DFT results

Ga-Zn-O in the amorphous phase (Ga:Zn at. ratio 1:5), Zn atom (bonded to 5 O; 3.39 Å from the defect) at interstitial H (charge -1; as H on metal; nearest metals Zn at 1.6 Å, Zn at 1.8 Å, Zn at 3.0 Å, Zn at 3.0 Å and Zn at 3.2 Å) / HSE06 on r²SCAN geometries (remark: such values missed their lab check; a learned potential made the glass; usually not the lowest form at this charge) / C_Q (e²qQ/h) of ⁶⁷Zn 18.2 MHz
Ga-Zn-O in the amorphous phase (Ga:Zn at. ratio 1:1), Zn atom (bonded to 4 O; 3.53 Å from the defect) at interstitial H (charge +1; as a hydroxyl; nearest metals Ga at 2.4 Å, Ga at 2.4 Å, Zn at 2.5 Å, Zn at 2.6 Å and Zn at 2.9 Å) / r2SCAN (remark: such values missed their lab check; a learned potential made the glass) / C_Q (e²qQ/h) of ⁶⁷Zn -19.4 MHz / η$_{Q}$ 0.89
a-InGaZnO (In:Ga:Zn = 1:3:6), Zn atom (bonded to 4 O at 1.89 to 2.06 Å), pristine structure from quench run 6 / HSE06 on r²SCAN geometries (remark: such values missed their lab check; a learned potential made the glass) / C_Q (e²qQ/h) of ⁶⁷Zn 30.7 MHz
In-Zn-O in the amorphous phase (In:Zn at. ratio 1:2), Zn atom (bonded to 4 O; 2.99 Å from the defect) at an O vacancy holding two H (charge +2; as one H on metal and a hydroxyl; the missing O was bonded to 2 In and 2 Zn; nearest metals In at 2.1 Å, Zn at 2.1 Å, Zn at 2.4 Å, In at 2.8 Å and Zn at 3.0 Å) / LAK on r²SCAN geometries (remark: such values missed their lab check; a learned potential made the glass) / C_Q (e²qQ/h) of ⁶⁷Zn 31.0 MHz
Ga-Zn-O in the amorphous phase (Ga:Zn at. ratio 1:2), Zn atom (bonded to 4 O at 1.93 to 1.98 Å), pristine structure from quench run 3 / r2SCAN (remark: such values missed their lab check; a learned potential made the glass) / C_Q (e²qQ/h) of ⁶⁷Zn -15.6 MHz / η$_{Q}$ 0.45
In-Zn-O in the amorphous phase (In:Zn at. ratio 1:5), Zn atom (bonded to 4 O; 3.56 Å from the defect) at an O vacancy (charge +2; the missing O was bonded to 4 Zn; nearest metals Zn at 2.2 Å, Zn at 2.2 Å, Zn at 2.3 Å, Zn at 2.6 Å and In at 2.9 Å) / HSE06 on r²SCAN geometries (remark: such values missed their lab check; a learned potential made the glass) / C_Q (e²qQ/h) of ⁶⁷Zn -17.2 MHz
a-InGaZnO (In:Ga:Zn = 2:1:3), Zn atom (bonded to 4 O; 3.90 Å from the defect) at interstitial H (charge -1; as a hydroxyl; nearest metals Zn at 2.3 Å, Zn at 2.3 Å, Zn at 2.5 Å, Zn at 2.6 Å and Zn at 2.8 Å) / r2SCAN (remark: such values missed their lab check; a learned potential made the glass; metals trap two of the electrons, and in HSE06 such forms are almost never as stable as charge +1; includes a lasting rearrangement of the glass) / C_Q (e²qQ/h) of ⁶⁷Zn 20.5 MHz / η$_{Q}$ 0.64